A (100) slab of monoclinic LaMnSiO₅ in C2/c was studied in r²SCAN, where its ionization energy equals 5.71 eV.
A (001) slab of tetragonal Sr₂HI₂ in P4̄m2 was studied in r²SCAN+rVV10, where its ionization energy equals 3.90 eV.
Within r²SCAN+rVV10, a (103) slab of tetragonal Zn₄P₂S in P4₂/nmc is found to have an ionization energy of 4.39 eV.
A (0001) slab of rhombohedral Mg₂Mn₃O₈ in R3̄m was studied in r²SCAN, where its ionization energy equals 4.81 eV.
Within r²SCAN, the (0001) surface of alpha-Ga2O3 in R-3c is found to have an ionization energy of 7.01 eV.
A (111) slab of cubic Cs₂RbScF₆ in Fm3̄m was studied in r²SCAN, where its ionization energy equals 6.20 eV.
Within r²SCAN+rVV10, a (111) slab of monoclinic BaTi₂Te₄ in P2/m is found to have an ionization energy of 4.18 eV.
Within r²SCAN+rVV10, a (001) slab of monoclinic Zr₃P₆O₁₇F₈ in P2₁/m is found to have an ionization energy of 8.15 eV.
Within r²SCAN, the (001) surface of Ba2ReO4 in I4/mmm is found to have an ionization energy of 1.31 eV.
Within r²SCAN, a (110) slab of orthorhombic Zr₃O₃N₂ in Cmcm is found to have an ionization energy of 5.55 eV.
Within r²SCAN, a (111) slab of cubic Rb₂ScInF₆ in Fm3̄m is found to have an ionization energy of 4.60 eV.
A (001) slab of tetragonal BaY₂S₄ in P4̄m2 was studied in r²SCAN+rVV10, where its ionization energy equals 6.29 eV.